First-principles data

compound; space group; system; experiment; functional; remark; result
Ga2AlAs3; Imm2; +3% uniaxial strain along [010], other dimensions held; -; GFN1-xTB (tight binding); without LO-TO splitting; highest phonon wavenumber at q = 0 (without LO–TO splitting) 306 cm^-1
TaRuIrCo; Pmmm; -; -; DFT (PBEsol); -; average volume per atom 13.6 A^3/atom
AlGa3O6; R3; +1.6% biaxial strain in the (10-10) plane, other dimensions held; -; DFT (PBEsol); -; "strain-induced change in total energy 6.946 meV atom⁻¹; direction-averaged in-plane stress σip (positive for tension) 7.593 GPa"
zinc-blende ZnS; F-43m; -; band gap = 3.54 eV (zincblende, 300 K, direct); GW (G0W0@PBE); -; calculated electronic band gap 3.26 eV
Pt2InBi; Pmn21; -; -; DFT (PBE); -; density of electronic states g(E) within roughly 0.2 eV on either side of the Fermi level 0.485 states/eV per atom
MgSeO4 (magnesium selenate); Cmcm; -; -; HSE06@PBE; -; calculated electronic band gap 4.91 eV
TiS2 (titanium disulphide); P-3m1; -; -; r2SCAN meta-GGA; -; density of electronic states g(E) within roughly 0.2 eV on either side of the Fermi level 0.101 states/eV per atom
Mn23B3C3; R3m; -; -; DFT (PBE); -; calculated gap between occupied and unoccupied bands at the sampled k-points (may overestimate the band gap, reported as 0 below 0.1 eV) 0.00 eV
NbWReS6; -; sheet, +1% uniaxial strain in its plane, at right angles to a shortest lattice vector; -; HSE06@PBE; doubtful: the step to a band edge, which was taken from another method's bands, may not hold here; E_vac − E_CBM 4.13 eV
IrAgCuAl9; P4mm; +2.25% biaxial strain in the (001) plane, other dimensions held; -; DFT (PBEsol); doubtful; strain-induced change in total energy 11.27 meV atom⁻¹
PtIr3SiGe3; Pm; -; -; SevenNet-l3i5 (machine-learned potential); -; average volume per atom 15.8 A^3/atom
InGaS2; R3m; -; -; HSE06@PBE; -; calculated electronic band gap 1.65 eV